r2SCAN on HSE06 geometries predicts that a substitutional Zn atom in diamond cubic silicon (charge 0, spin 1, about C3v symmetry, nucleus: Si with 4 Si at 2.33 to 2.36 Å, 3.95 Å from the atom with the most spin, mean of 3 alike) (remark: the ground state is unsure; sensitive to the k-mesh; the isotropic part lacks core polarization) has a Si-29 contact hyperfine constant of 1.81 MHz and a b(²⁹Si) (A∥ = a + 2b) of -0.70 MHz.